formula & symmetry & system & experiment & functional & remark & formation energy per atom [eV/atom] \\
\hline
Ag1 Al2 Li1 Se4 & No. 82 & - & - & DFT (LDA) & doubtful: it includes the strain energy of another functional's geometry & -0.82 \\
Sc3Ir2Ga4 & C2/m & - & - & SOGGA & doubtful: it includes the strain energy of another functional's geometry & -0.80 \\
V4Ru8Ga3Si & Pmmm & - & - & MACE-MPA-0 (machine-learned potential) & - & -0.43 \\
Ag16 Bi1 Ca4 Sb3 & No. 215 & - & - & DFT-PBEsol & - & -0.25 \\
Co1 Hf3 Rh2 & No. 123 & - & - & DFT-r2SCAN & doubtful: it includes the strain energy of another functional's geometry & -0.67 \\
Ge4S6SeTe & R3m & - & - & DFT-PBEsol & - & -0.20 \\
KNO2 & P21/c & - & KNO2 (rhombic): formation enthalpy -88.39 kcal/mol (298 K) & DFT-r2SCAN & - & -0.98 \\
Ge1 Sb1 Te3 & No. 160 & - & - & r²SCAN+rVV10 & - & -0.06 \\
Nb3 Se2 & No. 139 & free-standing 2D crystal, 1 layer & - & r²SCAN+D3(BJ) & - & -0.63 \\
Sc8MnFeCu6 & Fmmm & - & - & DFT-r2SCAN & - & -0.20 \\
Al1 Cu4 Ti2 W1 & No. 11 & - & - & DFT-PBEsol & - & -0.03 \\
Al3 Mn4 Ta1 & No. 123 & - & - & DFT-HSE06 & doubtful: it includes the strain energy of another functional's geometry & -0.02 \\
Al2 B2 Ga1 N5 & No. 44 & - & - & DFT (LDA) & doubtful: it includes the strain energy of another functional's geometry & -1.19 \\
Cs$_3$As (tricesium arsenide) & No. 185 & - & - & DFT-PBEsol & - & -0.31 \\
Cu4 In4 S4 Se1 Te3 & No. 1 & - & - & DFT-HSE06 & - & -0.49 \\
Ag2 Al6 As3 P1 Te4 & No. 42 & - & - & DFT-HSE06 & - & -0.54 \\
CrSeBr (chromium selenide bromide) & No. 156 & free-standing 2D crystal, 1 layer & - & rVV10 & - & -0.67 \\
Ag1 Al2 Cu1 Se8 Zn4 & No. 8 & - & - & DFT-HSE06 & - & -0.78 \\
Ru1 Si1 Zn2 & No. 194 & - & - & DFT-HSE06 & doubtful: it includes the strain energy of another functional's geometry & -0.33 \\
Sc6PtSeS & P-6 & - & - & SevenNet-0 (machine-learned potential) & - & -1.08 \\
MgGa & P-6m2 & - & MgGa (I41/a): formation enthalpy -21.07 kJ/mol (derived from measured fusion and liquid mixing enthalpies, fusion and mixing calorimetry) & vdW-DF2 & doubtful: it includes the strain energy of another functional's geometry & -0.04 \\
Al2 As4 Ba2 Sr1 & No. 12 & - & - & DFT-r2SCAN & - & -1.16 \\
Be3 S2 Se1 & No. 12 & - & - & SOGGA11 & doubtful: it includes the strain energy of another functional's geometry & -0.98 \\
Au3AgSn2 & Cmcm & - & - & DFT-PBEsol & - & -0.09 \\
Ni1 Pd1 Sn2 & No. 164 & - & - & optB86b-vdW & doubtful: it includes the strain energy of another functional's geometry & -0.41 \\
Au1 Hg3 Pt4 Zr1 & No. 42 & - & - & DFT-PBEsol & - & -0.14 \\
Ca1 Cu1 N1 Sr1 & No. 63 & - & - & DFT-HSE06 & - & -0.40 \\
Br2 Cs4 O1 & No. 139 & - & - & DFT-HSE06 & - & -1.52 \\
Ti3AlCu12 & Fmm2 & - & - & DFT-PBEsol & - & -0.13 \\
Pt6 Se5 Te1 & No. 155 & - & - & SCAN & doubtful: it includes the strain energy of another functional's geometry & -0.08 \\
Ag7 Au1 Ge2 Sb1 & No. 8 & - & - & DFT-r2SCAN & - & 0.12 \\
Co5 Mn6 Pt1 & No. 71 & - & - & DFT-PBEsol & - & 0.00 \\